Calculated properties

Formula & Space group & Case & Method & Result \\
\hline
TiTa3 & P4/mmm & - & HSE06 & density of electronic states g(E) within roughly 0.4 eV on either side of the Fermi level 1.231 states/eV per atom \\
Cr2MoVN4 & P-6m2 & - & MACE-MPA-0 (machine-learned potential) & ΔE$_f$ -0.60 eV per atom \\
Pt$_4$S$_3$Se$_5$ & Pm & - & HSE06+D3 & unit-cell parameter a 5.226 Å; lattice parameter b 3.639 Å; c lattice constant 12.62 Å; density 8.801 g/cm^3; mean nearest-neighbour distance 2.424 Å; ∠(a, c) of the conventional cell 90.37 degrees \\
(11$\bar{2}$0) Al$_2$PAs surface & P$\bar{6}$m2 & 9.1 Å thick film & LDA & ionisation energy 5.27 eV \\
Rh$_2$CuAl & Fm$\bar{3}$m & - & HSE06 & density of electronic states g(E) within roughly 0.4 eV on either side of the Fermi level 0.547 states/eV per atom \\
Ba$_2$Pd$_4$SbBi$_3$ & C222 & $\mathrm{Pb_{Bi}}$ (4-fold site), on 1 of 9 sublattice sites & SG4 & density of electronic states g(E) within roughly 0.4 eV on either side of the Fermi level 0.540 states/eV per atom \\
BaCa2Zn2Ga2 & R-3m & (11-20) surface, 6.8 Å film & r²SCAN & surface energy per unit area 0.83 J/m² \\
BaAgSi & P213 & - & r²SCAN & unit-cell parameter a 6.905 Å; density 5.514 g/cm^3; mean nearest-neighbour distance 2.789 Å; shortest nearest-neighbor distance 2.501 Å \\